DFT results

| Crystal | Symmetry | System | Theory | Remark | Result |
|---|---|---|---|---|---|
| Rb2MgSnTe4 | #121 | - | HSE06 | - | CBM effective mass 0.42 m0 |
| Ruddlesden-Popper Sr3Fe2O6 | #139 | cadmium substituting for iron (Cd_Fe), 1 in 8 | r²SCAN | not the ground state | density of states within about 0.4 eV of the Fermi energy 0.106 states/eV per atom; net μ_spin per cell 33.62 μ_B; largest local magnetic moment (spin contribution) 3.782 μ_B |
| Ta3Ti2C5 | R-3m | neutral Ta-on-Ti antisite, 40-atom cell, from the pure elements | r2SCAN+SOC | doubtful: it includes the strain energy of another functional's geometry | E_form 0.44 eV |
| Cr8N | P42/mnm | (100) surface, 12.4 Å film | PBEsol | - | density of states within about 0.2 eV of the Fermi energy 1.006 states/eV per atom |